Computed values

crystal, space group, method, remark, alloy formation enthalpy from the R-3m parent compounds BaSiO3 and SrSiO3 [meV per atom]
Ba2SrSi3O9, R-3m, revTPSS, doubtful: it includes the strain energy of another functional's geometry, 10.56